DFT results

Mg5O6Zn [P2/m, No. 10], +0.75% shear strain between [001] and [100]; DFT (PBE); energy relative to the unstrained cell 0.160 meV/atom; shear stress 0.703 GPa
Bi3N8V3 [Pm, No. 6], -0.8% uniaxial strain along [100]; DFT (PBE); energy relative to the unstrained cell 0.240 meV/atom; uniaxial stress, positive in tension -0.527 GPa
LiMn2O3 [C2/c, No. 15], +3% biaxial strain in the (100) plane, other dimensions held; MACE-MPA-0 (machine-learned potential) (remark: not the ground state); energy relative to the unstrained cell 17.03 meV/atom; mean in-plane stress, positive in tension 8.133 GPa
tetragonal GaMn3, +3% uniaxial strain along [100], other dimensions held; PET-OMat-S (machine-learned potential); energy relative to the unstrained cell 6.390 meV/atom; uniaxial stress, positive in tension 6.327 GPa
B5CMg3 [Amm2, No. 38], -1.2% biaxial strain in the (010) plane; PET-OMAD-S (machine-learned potential); energy relative to the unstrained cell 3.409 meV/atom; mean in-plane stress, positive in tension -5.269 GPa
Hf3NbO8 [Pm-3m, No. 221], -1.5% biaxial strain in the (001) plane; PET-OMat-S (machine-learned potential); energy relative to the unstrained cell 9.637 meV/atom; mean in-plane stress, positive in tension -9.691 GPa
Cs2F6Pd [Fm-3m, No. 225], +2% uniaxial strain along [111], other dimensions held; DFT (PBEsol); energy relative to the unstrained cell 0.369 meV/atom; uniaxial stress, positive in tension 0.497 GPa
CdHgSeTe [R3m, No. 160], +3% biaxial strain in the (0001) plane, other dimensions held; DFT (PBE); energy relative to the unstrained cell 15.15 meV/atom; mean in-plane stress, positive in tension 2.373 GPa